Within PBEsol, P on the Si site (PSi) (site 1 of 2) in Sn₃Ge₂Si [#25] (1/4 substitution) is found to have a substitution energy E_sub of 0.11 eV.